First-principles data

At the r²SCAN+rVV10 shifted to the HSE06 gap level, Np3LiRb2S8 (No. 1) shows a refractive index n at 28° from [010] (λ = 589 nm) of 2.02, a RI at 589 nm (close to the ab-plane normal) of 2.18 and a refractive index n at 3° from [100] (λ = 589 nm) of 2.81. According to r2SCAN, ScAuIn2 (P4/mmm) has a CIELAB lightness L* of 83, a CIELAB red-green coordinate a* of -3, a CIE b* of 5 and a C* (CIELAB color) of 6. According to r²SCAN+U shifted to the HSE06 gap, VTi15O24 (No. 1) has a long-wavelength refractive index of 2.57, an ε_inf of 6.61, a refractive index at 589 nm of 3.20, an optical anisotropy Δn in the long-wavelength limit of 0.137, a birefringence at a wavelength of 589 nm of 0.601 and a lowest photon energy with direct absorption coefficient α_dir ≥ 1 μm⁻¹ of 1.70 eV. According to r²SCAN+rVV10, LiSH·H2O (C2/m) has a number of electrons in occupied 2p states per O atom of 5.1, a normalized first moment of the occupied O 2p projected density of states about the VBM of -4.86 eV, a number of electrons in occupied 1s states per H atom of 0.5, a normalized first moment of the occupied H 1s projected density of states about the VBM of -6.47 eV, a number of electrons in occupied 3p states per S atom of 4.9 and a normalized first moment of the occupied S 3p projected density of states about the VBM of -1.17 eV. At the r²SCAN+rVV10 level, AlInBa2Te5 (No. 36) shows a shear modulus of 16.5 GPa, an elastic modulus of 42.4 GPa, a Poisson's coefficient ν of 0.28, a volumetric mass density of 5.53 g/cm3, a bulk modulus (K) of 31.7 GPa and a universal anisotropy factor A_U of 0.43. At the r2SCAN level, Zn6Mn (No. 225) shows an average partial charge on manganese by Bader partitioning of 0.30 e and an average partial charge on zinc by Bader partitioning of -0.05 e. According to HSE06, Mn4MgO8 (No. 2) has a calculated smallest direct band-gap energy E_g,dir of 2.68 eV. At the r2SCAN level, In2MnSbO8 (No. 65) shows a Curie point temperature of 99 K, a T_ord (mean field) of 130 K, a Weiss temperature θ_W of 130 K and an energy span of the magnon dispersion of 54 meV.